We ran r2SCAN with HSE06 band edges on Ho on Pb's site in pre-perovskite PbTiO3 (space group I4/m) (remark: further charges may be stable) and found that its unpaired electron count excluding 4f shells at charge +1 is 0.00 and its unpaired electron count excluding 4f shells at charge 0 is 1. When a Mg-on-Er substitution in Er1 Na1 O2 (space group C2/c, #15) (site 4e at 0 0.31 0.25) is calculated with r2SCAN with HSE06 band edges (remark: further charges may be stable), the unpaired electron count excluding 4f shells at charge 0 is 1 and the unpaired electron count excluding 4f shells at charge -1 is 0.00. When a Pr-on-Mg substitution in olivine-type Mg2GeSe4 (site 4c at 0.23 0.25 0.5) is calculated with r2SCAN with HSE06 band edges, the unpaired electron count excluding 4f shells at charge +1 is 0.00, the unpaired electron count excluding 4f shells at charge 0 is 1 and the unpaired electron count excluding 4f shells at charge -1 is 0.00. We ran r2SCAN with HSE06 band edges on a Sm-on-Sr substitution in β-Sr2SiO4 (space group P2_1/c, #14) (site 4e at 0.03 0.0 0.3) (remark: further charges may be stable) and found that its unpaired electron count excluding 4f shells at charge +1 is 0.00 and its unpaired electron count excluding 4f shells at charge 0 is 1. When Ho on In's site in In2Se2S (space group I41md) is calculated with r2SCAN+rVV10 with HSE06 band edges, the unpaired electron count excluding 4f shells at charge +1 is 1, the unpaired electron count excluding 4f shells at charge 0 is 0.00 and the unpaired electron count excluding 4f shells at charge -2 is 0.00. We ran r2SCAN with HSE06 band edges on a Gd-on-Ca substitution in Ca1 O21 P6 Ta2 (space group C2/m, #12) (remark: further charges may be stable) and found that its unpaired electron count excluding 4f shells at charge +1 is 0.00 and its unpaired electron count excluding 4f shells at charge 0 is 1. We ran r2SCAN with HSE06 band edges on a Gd-on-Na substitution in As1 Na3 S3 (space group P2_13, #198) (site 4a at 0.82 0.82 0.82) (remark: further charges may be stable) and found that its unpaired electron count excluding 4f shells at charge +2 is 0.00, its unpaired electron count excluding 4f shells at charge +1 is 1 and its unpaired electron count excluding 4f shells at charge 0 is 0.00. When Zr on Tb's site in Rb2TbYO4 (space group P-3m1) is calculated with r2SCAN with HSE06 band edges (remark: further charges may be stable), the unpaired electron count excluding 4f shells at charge +1 is 0.00 and the unpaired electron count excluding 4f shells at charge 0 is 1. We ran r2SCAN with HSE06 band edges on a Mg-on-Dy substitution in Cl1 Dy1 Mo1 O4 (space group C2/m, #12) and found that its unpaired electron count excluding 4f shells at charge +1 is 0.00, its unpaired electron count excluding 4f shells at charge 0 is 1 and its unpaired electron count excluding 4f shells at charge -1 is 0.00. When a Tb-on-Tl substitution in I5 Rb3 Tl2 (space group C2/m, #12) is calculated with r2SCAN+rVV10 with HSE06 band edges (remark: further charges may be stable), the unpaired electron count excluding 4f shells at charge +2 is 0.00 and the unpaired electron count excluding 4f shells at charge +1 is 1. We ran r2SCAN with HSE06 band edges on Mg on Tm's site in RbTmO2 (space group R-3m) and found that its unpaired electron count excluding 4f shells at charge +1 is 0.00, its unpaired electron count excluding 4f shells at charge 0 is 1 and its unpaired electron count excluding 4f shells at charge -1 is 0.00. We ran r2SCAN+rVV10 with HSE06 band edges on interstitial Dy in DyPSe3S (space group P-1) (remark: further charges may be stable) and found that its unpaired electron count excluding 4f shells at charge +3 is 0.00, its unpaired electron count excluding 4f shells at charge +1 is 0.00 and its unpaired electron count excluding 4f shells at charge 0 is 1. We ran r2SCAN with HSE06 band edges on Tm on Sr's site in SrGa2Ge2O8 (space group P21/c) (remark: further charges may be stable) and found that its unpaired electron count excluding 4f shells at charge +1 is 0.00 and its unpaired electron count excluding 4f shells at charge 0 is 1. We ran r2SCAN with HSE06 band edges on a Tb-on-Mg substitution in Mg1 P2 Si1 (space group Pna2_1, #33) and found that its unpaired electron count excluding 4f shells at charge +1 is 0.00 and its unpaired electron count excluding 4f shells at charge 0 is 1. When a Zr-on-Pr substitution in Li1 O2 Pr1 (space group P2_1/c, #14) is calculated with r2SCAN with HSE06 band edges (remark: further charges may be stable), the unpaired electron count excluding 4f shells at charge +1 is 0.00 and the unpaired electron count excluding 4f shells at charge 0 is 1. When Tm on Cd's site in CdZnGe2P4 (space group I-4) is calculated with r2SCAN with HSE06 band edges, the unpaired electron count excluding 4f shells at charge +1 is 0.00 and the unpaired electron count excluding 4f shells at charge 0 is 1. We ran r2SCAN with HSE06 band edges on a Tb-on-Mg substitution in beta-MgMoO4 (site 4i at 0.2 0 0.36) (remark: further charges may be stable) and found that its unpaired electron count excluding 4f shells at charge +1 is 0.00 and its unpaired electron count excluding 4f shells at charge 0 is 1. We ran r2SCAN with HSE06 band edges on a Mg-on-Dy substitution in Ba1 Dy2 O5 Pd1 (space group P4/mbm, #127) (remark: further charges may be stable) and found that its unpaired electron count excluding 4f shells at charge 0 is 1 and its unpaired electron count excluding 4f shells at charge -1 is 0.00. When an Er-on-Ga substitution in alpha-quartz-type GaAsO4 is calculated with r2SCAN with HSE06 band edges, the unpaired electron count excluding 4f shells at charge +1 is 1 and the unpaired electron count excluding 4f shells at charge 0 is 0.00. When a Si-on-Dy substitution in Dy2 O3 (space group Ia-3, #206) (site 24d at 0.28 0 0.25) is calculated with r2SCAN with HSE06 band edges, the unpaired electron count excluding 4f shells at charge +1 is 0.00 and the unpaired electron count excluding 4f shells at charge 0 is 1. When a Mg-on-Tb substitution in Al1 Se5 Sr2 Tb1 (space group Cmc2_1, #36) is calculated with r2SCAN+rVV10 with HSE06 band edges, the unpaired electron count excluding 4f shells at charge +1 is 0.00, the unpaired electron count excluding 4f shells at charge 0 is 1 and the unpaired electron count excluding 4f shells at charge -1 is 0.00. When a Gd-on-Zn substitution in Mg1 S4 Zn3 (space group I-42m, #121) (site 4d at 0 0.5 0.25) is calculated with r2SCAN with HSE06 band edges, the unpaired electron count excluding 4f shells at charge +1 is 0.00, the unpaired electron count excluding 4f shells at charge 0 is 1 and the unpaired electron count excluding 4f shells at charge -1 is 0.00. We ran r2SCAN with HSE06 band edges on Tm on the Ti site in pyrochlore Tm2Ti2O7 (remark: further charges may be stable) and found that its unpaired electron count excluding 4f shells at charge +3 is 0.00, its unpaired electron count excluding 4f shells at charge +2 is 1 and its unpaired electron count excluding 4f shells at charge -1 is 0.00. When Tm on the W site in Ac1 O6 Tm1 W1 (space group P312, #149) is calculated with r2SCAN with HSE06 band edges, the unpaired electron count excluding 4f shells at charge 0 is 1, the unpaired electron count excluding 4f shells at charge -1 is 0.00, the unpaired electron count excluding 4f shells at charge -2 is 1 and the unpaired electron count excluding 4f shells at charge -3 is 0.00.